At the r2SCAN+rVV10 level, a gain peak (mostly the antisymmetric deformation of CH3 bonded to C) in the infrared difference spectrum (after less before, reacting groups only, field normal to the surface, 20 cm-1 line width) of the step O-H* + O-Si(nPr)Cl2* → (O)2Si(nPr)Cl* + HCl (earlier: Si(nPr)Cl3 binds at O-H and loses Cl as HCl) on amorphous SiO₂ with a surface OH density of 4.1 nm⁻² (1.5 nm² cell) (remark: such values missed their lab check in r2SCAN+rVV10; one small patch, and a learned potential made the glass; the product may have lower forms) shows a harmonic wavenumber of 1495 cm-1.